Ga3 In1 S1 Se3 (P3m1, trigonal), biaxially strained by -2.4% in the (0001) plane | SevenNet-l3i5+D3(BJ) (machine-learned potential) | V/N: 24 A^3/atom